DFT results

compound  space group  case  functional  remark  result
monoclinic TiNbGe2Si2  C2  -  SevenNet-0 (machine-learned potential)  without LO-TO splitting  highest-frequency Γ mode without LO–TO splitting 288 1/cm
triclinic ordered In0.75Ga0.25Te (010)  P-1  slab thickness = 7.0 Å  DFT (PBEsol)  -  work function Φ 4.37 eV